Computed values

Q: What does r²SCAN give for a neutral vacant N site (VN) (next to 3 Ca and 3 Ta) in monoclinic CaMgTaN$_{3}$ (calcium magnesium tantalum nitride) (P2$_{1}$/m) (calculated in a cell of 24 atoms)?
A: The mean outward shift of the defect site's first shell of neighbours is 0.038 Å and the largest shift of a host atom is 0.083 Å.